DFT results

| Compound | Space group | System | Method | Substitution energy [eV] |
|---|---|---|---|---|
| Ti5S4 | I4/m | Cl atom occupying a S lattice site (Cl_S), 1 in every 12 substituted | GGA-PBEsol | 1.14 |